DFT results

Formula	Symmetry	System	Method	Result
Na(C2H5O2N)(NO3)	Cc	-	HSE06	ion-clamped dielectric constant 2.22; refr. index 1.49; birefringence δ 0.132; sub-bandgap reflectance 0.039; electronic polarizability 10.2 Å³ per formula unit
TeSe3O	P1	holes	HSE06 + SOC	thermoelectric power (TEP) at 300 K with doping of 1e+18 per cubic centimetre 606 uV/K; thermoelectric power (TEP) at 300 K with doping of 1e+19 per cubic centimetre 410 uV/K; thermoelectric power (TEP) at 300 K with doping of 1e+20 per cubic centimetre 226 uV/K; thermoelectric power (TEP) at 300 K with doping of 1e+21 per cubic centimetre 78 uV/K